First-principles data

a-InGaZnO$_4$ obtained at a quenching rate of 3 K ps⁻¹, O atom (bonded to 3 In and 1 Zn; 3.45 Å from the defect) at interstitial H (charge +1; as a hydroxyl; nearest metals Zn at 2.4 Å, Zn at 2.5 Å, In at 2.6 Å, Ga at 2.9 Å and In at 3.0 Å) by LAK on r2SCAN geometries (remark: such values missed their lab check; a learned potential made the glass; includes a lasting rearrangement of the glass) => C_Q(¹⁷O) 3.02 MHz